First-principles data

According to rev-vdW-DF2, a film, in (10-10) orientation, of Ca-Mg-Rh compound Ca2MgRh3 (about 10 Å thick (on the ordered crystal's own axes)) has an electron work function of 3.19 eV.
According to r²SCAN, W_{Cr} in Mo-Cr compound Mo7Cr (R-3m, #166) (1 in 4) has a lattice parameter a of 8.842 angstrom, a length of lattice vector c of 10.84 angstrom, an average distance from the dopant site to its 8 nearest neighbors of 2.715 angstrom and a change in cell volume per atom of 0.870 %.
According to BEEF-vdW, Ni_{Co} in U-Co compound UCo (I213, #199) (1 in 16) has a substitution energy E_sub of 0.08 eV.
According to r²SCAN, Au_{Ag} in Ti-Mo-Ir-Ag compound TiMo5IrAg (Pmm2, #25) (1 in 4) has a density of states N(E) averaged over approximately E_F ± 0.4 eV of 0.937 states/eV per atom.
At the r2SCAN+D3(BJ) level, a 2D form of hafnium tantalum titanium selenide HfTaTi2Se8 (C2/m, #12) (1 layer) shows a density of states N(E) averaged over approximately E_F ± 0.2 eV of 0.380 states/eV per atom.
At the r²SCAN level, the (0 0 1) facet of Hf-Nb-Sn compound HfNbSn (I4/mmm, #139) (15.2 Å film) shows an electron work function of 3.72 eV.
At the HSE12s+SOC level, the (1 0 0) facet of rubidium copper tantalum sulfide Rb2CuTaS4 (Fddd, #70) (5.5 Å film) shows a calculated band gap of 1.15 eV.
According to PET-MAD-S 1.6 (machine-learned potential), La6Rh10Pt2Ga3As9 (P2, #3) (far pair) (remark: doubtful: the cells may differ in a second way, such as a distortion that only some of them made, so their differences needn't come from the stated change) has an E_int of the pair (< 0 for attraction) of -0.432 eV.
At the r2SCAN+rVV10 level, PbVO3Cl(0 0 1) (Pnma, #62) (10.7 Å film) shows an ionisation energy of 7.53 eV.
According to GGA-PBEsol, the rubidium mercury tin sulfide Rb2Hg3Sn2S8 (P-1, #2) has a formation energy from the elements of -0.54 eV/atom.
At the HISS+SOC level, LaPSe (Pnma, #62) shows a calculated minimum vertical band gap of 0.623 eV.
At the GGA-PBEsol level, Mn_{Cu} in Cu-Al compound CuAl7 (P4/mmm, #123) (1 in 8) shows a substitution energy E_sub of -0.34 eV.
According to SCAN+rVV10, a neutral Sc vacancy (5-fold site) in Sc8P3Te3S (R-3m) (30-atom cell) has a density of states N(E) averaged over approximately E_F ± 0.4 eV of 0.502 states/eV per atom.
At the optB88-vdW level, CdMg2ZnTe4 (Pmm2) (remark: doubtful: it includes the strain energy of another functional's geometry) shows a mixing enthalpy with respect to Pmm2 CdZn3Te4 and Pmm2 CdMg3Te4 of 5.634 meV per atom.
At the HISS level, a sheet of CdI2-type SiS2 (P-3m1) (2 layers) shows an E_vac − E_CBM of 4.71 eV.
According to PBEsol+DMFT, Sr3VSi2O8 (P-3m1, #164) has a largest screened d-shell local moment in the paramagnetic phase of 2.920 μB and a largest unscreened (instantaneous) d-shell local moment of 2.996 μB.
At the r²SCAN level, Cd2Hg4Zn6Te9Se3 (Fmm2, #42) shows a calculated band gap of 0.56 eV.
According to GGA-PBEsol, neutral Va_{Li} in lithium yttrium tungsten oxide LiYW2O8 (P2/c, #13) (48-atom cell) has a total spin magnetic moment of the cell of 0.999 μB and a highest spin moment of any atom of 0.143 μB.
At the r2SCAN+SOC level, the (001) surface of BaY3Ru (Pmma) (6.6 Å film) shows a density of states N(E) averaged over approximately E_F ± 0.2 eV of 1.313 states/eV per atom.
At the GGA-PBEsol level, neutral I_{i} in Cs4ClI3 (Cmmm, #65) (32-atom cell, from the pure elements) (remark: doubtful: the cell, or its vacuum, may be too small for this result) shows a defect formation energy of 0.34 eV.
At the GGA-PBEsol level, the (10-10) facet of Mg-Pt-Pd-Ga compound Mg3PtPd2Ga3 (P-62m, #189) (18.0 Å film) shows an electron work function of 4.08 eV.
According to GGA-PBEsol, Ga_{Cd} (next to 1 S, 2 Se and 1 Te) in Cd5SSeTe3 (P1, #1) (1 in 15) has a substitution energy E_sub of 0.85 eV.
According to HISS, the (10-10) surface of La3RhNi2Sn3 (P-62m) (12.8 Å film) has a calculated band gap of 0.00 eV.
According to mBEEF, neutral Va_{Sb} in a sheet of InSbSe3 (20-atom cell, from the pure elements) (remark: doubtful: it includes the strain energy of another functional's geometry) has a defect formation energy of 1.99 eV.